HoHO in F-43m, #216 | r2SCAN | K/G: 1.68 | longitudinal elastic wave velocity (vl): 5.50 km s⁻¹ | vt: 3.17 km s⁻¹ | average acoustic velocity: 3.52 km s⁻¹ | Debye temperature (ΘD): 458 K | minimum lattice thermal conductivity: 1.3 W/m-K
Fe6Co in R-3, #148 | r2SCAN | number of 3d electrons per iron atom in filled states: 6.8 | barycentre of the filled part of the Fe 3d band referenced to the Fermi energy: -2.37 eV | number of 3d electrons per cobalt atom in filled states: 7.7 | barycentre of the filled part of the Co 3d band referenced to the Fermi energy: -2.68 eV
Rb4TiO4 in P-1 | r2SCAN | average Bader charge of Rb: 0.82 e | average Bader charge of Ti: 2.15 e | average Bader charge of O: -1.36 e
LaIr4Zn in P-6m2, #187 | r2SCAN | first-neighbor distance r(Ir–Zn): 2.61 angstrom | minimum Ir–Ir interatomic distance: 2.62 angstrom | first-neighbor distance r(La–Zn): 3.10 angstrom
La2ZnGe6 in Cmce | r2SCAN | V/N: 21.9 Å^3/atom
Hf2Te3 in C2/m, #12 | r²SCAN+rVV10 | DOS at EF with SOC: 0.39 per eV per atom
Cs5BiO in Immm | r²SCAN+rVV10 | E_f: -0.81 eV/atom
Ti4MoCu in P4/mmm, #123 | r2SCAN | g(EF): 1.29 per eV per atom